Calculated properties

compound; symmetry; case; functional; remark; result
cubic At1 K1; F-43m; -; PBEsol; -; calculated smallest direct gap 3.296 eV
orthorhombic Cd3 Mg1 S3 Se1; Fmmm; -; MACE-MPA-0 (machine-learned potential); -; "isotropic aggregate V_S 2.427 km/s; θ_D^el 292.8 K"
tetragonal Co1 Ga2 Ni1; P4/mmm; P4/mmm ordering, 33% unlike pairs; MACE-MPA-0 (machine-learned potential); doubtful: it relaxed to a cell whose proportions differ from the given one's by over 8%; cell volume per atom 12.2 Å³ per atom
monoclinic Mg2 Mn4 S1 Se4 Te1; Cm; -; PBEsol+SOC; -; net magnetic moment μ 1.67 μ_B/atom
tetragonal Co1 Cu1 O4; I4_1md; lattice fixed to that of IrCuO4; SCAN+rVV10; -; net magnetic moment μ 0.66 μ_B/atom
orthorhombic Cu2 Ir1 Mo2 Pt3; Pmm2; -; r2SCAN; -; calculated band-gap energy 0.00 eV
TiZrV2Se8; P2/m; at 1 GPa; r²SCAN+D3(BJ); -; net magnetic moment μ 0.19 μ_B/atom
rhombohedral Cd1 Ga4 Zn5; R-3m; -; SevenNet-l3i5 (machine-learned potential); -; "c11 45.92 GPa; c12 53.15 GPa; c13 52.45 GPa; c33 76.59 GPa; c44 3.83 GPa"
monoclinic As3 Na2 Pb4 Rb2 Sb1; Cm; -; PBEsol; doubtful: the gap is so narrow that the bands may be inverted; direction-averaged hole mass m_h (harmonic mean) 0.398 m_0
orthorhombic Co1 Ni1 Si4; Pmmn; -1.5% biaxial strain parallel to (100); PBEsol; -; "density of states within about 0.4 eV of the Fermi energy 0.191 states/eV per atom; E(ε) − E(0) 6.089 meV per atom; mean biaxial stress (tension positive) -5.310 GPa"
monoclinic Ag1 Mg1 Sc1 Se3; Cm; lattice fixed to that of MgAgGaSe3; rSCAN; doubtful; direction-averaged hole mass m_h (harmonic mean) 1.167 m_0
triclinic C6H12O6Re2S2; P-1; pressurized to 4 GPa; LDA; -; calculated smallest direct gap 1.931 eV
Pt4Cu3; R3; -; LDA; -; density of states within about 0.2 eV of the Fermi energy 0.814 states/eV per atom
trigonal Ge1 Mg1 O6 Te1; P312; -; PBEsol; -; static k value 10.2
Fe9Co2Pt; P4/mmm; -; HSE06; doubtful: it includes the strain energy of another functional's geometry; formation enthalpy -0.23 eV atom⁻¹
triclinic C26H16; P-1; pressurized to 2 GPa; vdW-DF2; -; lowest optical phonon frequency at Γ (imaginary shown as negative) 53.75 cm⁻¹